compound & symmetry & case & theory & remark & overall reaction energy, normalized per atom removed [eV] \\
\hline
LaCl3 in its bulk form & P63/m & etch reaction LaCl3(s) + 3 C2H6(g) → La(C2H5)3(g) + 3 HCl(g) & rev-vdW-DF2//r²SCAN+rVV10 & only r2SCAN+rVV10 has a lab check's verdict & 11.11 \\
delta-ZnCl2 (100) & - & reaction Zn* + 2 Cl* + 2 pyridine(g) → Zn vacancy + ZnCl2(py)2(g) (py = pyridine) at a top Zn atom (originally bonded to 4 Cl), 1.82 nm² slab cell & ωB97M-V//r²SCAN+rVV10 & not checked against measurements & 0.41 \\
SnF4 (001) surface & - & reaction Sn* + 4 F* + C2H6(g) → Sn vacancy + SnF3(C2H5)(g) + HF(g) at a top Sn atom (originally bonded to 6 F), 1.65 nm² slab cell & rev-vdW-DF2//r²SCAN+rVV10 & r2SCAN+rVV10 missed its lab check on which materials etch & 3.47 \\
LaF3 in its bulk form & P-3c1 & etch reaction LaF3(s) + CF3COOH(g) → LaF2(CF3COO)(g) + HF(g) & RPBE//r²SCAN+rVV10 & only r2SCAN+rVV10 has a lab check's verdict & 2.27 \\
SrF2 (111) surface & - & reaction Sr* + 2 F* + 2 SiI4(g) → Sr vacancy + SrI2(g) + 2 SiFI3(g) at a top Sr atom (originally bonded to 7 F), 1.29 nm² slab cell & HSE06-D3(BJ)//r²SCAN+rVV10 & r2SCAN+rVV10 missed its lab check on which materials etch & 4.92 \\
amorphous-state ZrF4 & - & reaction Zr* + 4 F* + HBr(g) → Zr vacancy + ZrF3Br(g) + HF(g) at a top Zr atom (originally bonded to 6 F), 1.39 nm² slab cell & RPBE//r²SCAN+rVV10 & r2SCAN+rVV10 missed its lab check on which materials etch; one site of one small amorphous model & 1.57 \\
CoF2 (110) surface & - & reaction Co* + 2 F* + SiCl4(g) → Co vacancy + CoFCl(g) + SiFCl3(g) at a top Co atom (originally bonded to 5 F), 1.25 nm² slab cell & rev-vdW-DF2//r²SCAN+rVV10 & r2SCAN+rVV10 missed its lab check on which materials etch; its electronic state is in doubt & 2.33 \\
α-Al2O3 (0001), clean surface & - & reaction Al* + 3 iPrOH(g) → Al vacancy holding 3 H + Al(OiPr)3(g) at a top Al atom (originally bonded to 3 O), 1.37 nm² slab cell & r²SCAN+rVV10 & this method missed its lab check on which materials etch & -0.53 \\
ScF3 in its bulk form & Pm-3m & etch reaction ScF3(s) + 2 Htfac(g) → ScF(tfac)2(g) + 2 HF(g) (tfac = trifluoroacetylacetonate) & rev-vdW-DF2//r²SCAN+rVV10 & only r2SCAN+rVV10 has a lab check's verdict & 2.27 \\
(11-20) face of alpha-AlF3 & - & reaction Al* + 3 F* + 3 HCOOH(g) → Al vacancy + Al(HCOO)3(g) + 3 HF(g) at a top Al atom (originally bonded to 5 F), 1.39 nm² slab cell & HSE06-D3(BJ)//r²SCAN+rVV10 & r2SCAN+rVV10 missed its lab check on which materials etch & 3.75 \\
fluorinated bixbyite Y2O3(111) with 3.1 F/nm² & - & reaction Y* + 3 F* + 2 SiI4(g) → Y vacancy + YFI2(g) + 2 SiFI3(g) at a top Y atom (originally bonded to 3 O and 3 F), 1.94 nm² slab cell & RPBE//r²SCAN+rVV10 & r2SCAN+rVV10 missed its lab check on which materials etch & 5.38 \\
clean Sc2O3(111) surface of the bixbyite phase & - & reaction Sc* + 3 CH3COOH(g) → Sc vacancy holding 3 H + Sc(CH3COO)3(g) at a top Sc atom (originally bonded to 5 O), 1.67 nm² slab cell & HSE06-D3(BJ)//r²SCAN+rVV10 & r2SCAN+rVV10 missed its lab check on which materials etch & -0.52 \\
BaF2 in its bulk form & Fm-3m & etch reaction BaF2(s) + 2 PMe3(g) → BaF2(PMe3)2(g) & RPBE//r²SCAN+rVV10 & only r2SCAN+rVV10 has a lab check's verdict & 2.25 \\
(100)-oriented NiO with a clean surface & - & reaction Ni* + 2 HCl(g) + TMEDA(g) → Ni vacancy holding 2 H + NiCl2(TMEDA)(g) (TMEDA = tetramethylethylenediamine) at a top Ni atom (originally bonded to 5 O), 1.38 nm² slab cell & ωB97M-V//r²SCAN+rVV10 & not checked against measurements & -1.66 \\
GaF3(01-12) at its sixfold site & - & reaction Ga* + 3 F* + HNMe2(g) → Ga vacancy + GaF2(NMe2)(g) + HF(g) at a top Ga atom (originally bonded to 6 F), 2.01 nm² cell & HSE06-D3(BJ)//r²SCAN+rVV10 & r2SCAN+rVV10 missed its lab check on which materials etch & 4.30 \\
YF3(010) with an extra YF3 formula unit & - & reaction Y* + 3 F* + 3 Hacac(g) → Y(acac)3(g) + 3 HF(g) at the added Y atom (originally bonded to 6 F), 1.66 nm² slab cell & HSE06-D3(BJ)//r²SCAN+rVV10 & r2SCAN+rVV10 missed its lab check on which materials etch & 1.88 \\